Q: What does r2SCAN+rVV10 give for the PtAs₂ (100)/MgO (100) interface?
A: The work of separation (WoS) is 0.440 J/m2, the shortest nearest-neighbour distance across the interface is 2.99 angstrom and the interface dipole barrier is 0.401 eV.

Task: estimate the r2SCAN+rVV10 result for the CoCr₂O₄ (100)/TmOI (001) interface.
Answer: work of separation (WoS) 0.251 J/m2, shortest nearest-neighbour distance across the interface 3.26 angstrom and interface dipole barrier 0.571 eV